Simulation summary

DFT (r2SCAN) gives C$_2$GeZr$_4$ (No. 63) a mean interband ε2 from 800 to 2500 nm of 24.
DFT (r2SCAN) gives Ba$_3$Co$_2$O$_9$Ru (No. 8) a mean spins with what they induce (Ru) of 2.8 μB.